BaTeBr6 [C2/m] / DFT (PBEsol) / mean distance from the Br site to its first shell of neighbours 2.712 Å
C6H2Br4 [P21/c] / rVV10 / mean distance from the Br site to its first shell of neighbours 1.918 Å